Calculated properties

## lone Co adatom on the Ag-alloyed Mo(110) surface, with Ag in 25% of top-layer sites
RPBE results
remark: the same calculation in r2SCAN+rVV10 missed its lab check on metal adatoms; functionals disagree on its spin; the added element's arrangement is assumed
adsorption energy from the free atom (negative if bound): -3.949 eV

## single Co adatom on one layer of pseudomorphic Pd on Cu(111)
RPBE results
remark: the same calculation in r2SCAN+rVV10 missed its lab check on metal adatoms; the adatom is metastable, as it's lower once it enters or rearranges the surface; the adatom is partly embedded, or the surface buckles under it; the added element's arrangement is assumed
adsorption energy from the free atom (negative if bound): -2.467 eV

## single Sb adatom on clean GaAs(110)
r²SCAN+rVV10 results
remark: not checked against measurements
adsorption energy from the free atom (negative if bound): -1.905 eV

## a single Co adatom on two layers of pseudomorphic Ag on Ru(0001)
r²SCAN+rVV10 results
remark: this method missed its lab check on metal adatoms; a lower site may have been missed; the adatom is metastable, as it's lower once it enters or rearranges the surface; the adatom is partly embedded, or the surface buckles under it; the added element's arrangement is assumed
adsorption energy from the free atom (negative if bound): -2.717 eV

## a single Mg adatom on bare InP(110)
rev-vdW-DF2 results
remark: the same calculation in r2SCAN+rVV10 missed its lab check on metal adatoms; the adatom is metastable, as it's lower once it enters or rearranges the surface
adsorption energy from the free atom (negative if bound): -1.489 eV

## adsorbed Pt monomer on Au(111) stretched biaxially by 1.5%
RPBE results
remark: the same calculation in r2SCAN+rVV10 missed its lab check on metal adatoms
adsorption energy from the free atom (negative if bound): -3.439 eV

## a single Bi adatom on bare cubic TaN(100), distorted
r²SCAN+rVV10 results
remark: this method missed its lab check on metal adatoms; the slab's magnetism may be an artefact; a soft, vacancy-free slab, unlike the real crystal
adsorption energy from the free atom (negative if bound): -2.701 eV

## single H adatom on clean MgO(100)
r²SCAN+rVV10 results
remark: not checked against measurements
adsorption energy from the free atom (negative if bound): -0.587 eV

## a single Cu adatom on Pt(111) with a quarter monolayer of O
r²SCAN+rVV10 results
remark: this method missed its lab check on metal adatoms; the program warned about an electronic state; the added element's arrangement is assumed
adsorption energy from the free atom (negative if bound): -3.221 eV

## isolated Zr adatom on the bare Si–O–Si-reconstructed α-quartz SiO2(0001) slab
r²SCAN+rVV10 results
remark: this method missed its lab check on metal adatoms
adsorption energy from the free atom (negative if bound): -0.445 eV

## a single Ni adatom on Al(111) under 3% of biaxial compression
RPBE results
remark: the same calculation in r2SCAN+rVV10 missed its lab check on metal adatoms
adsorption energy from the free atom (negative if bound): -3.526 eV

## one adsorbed Sn atom on an Ir(100) substrate
DFT-PBEsol results
remark: the same calculation in r2SCAN+rVV10 missed its lab check on metal adatoms
adsorption energy from the free atom (negative if bound): -5.948 eV